Computed values

Task: estimate the GW (G0W0 from HSE06) result for ZnIn₂ZrN₄ [I4̄, #82] (at the lattice parameters of ZnSc₂ZrN₄).
Answer: calculated direct band gap 3.177 eV

Task: estimate the MACE-MPA-0 (machine-learned potential) result for Zn₃TeS₂ [I2₁2₁2₁, #24] (biaxial ε_∥ = +1%, (001) plane).
Answer: average volume per atom 21.2 A^3/atom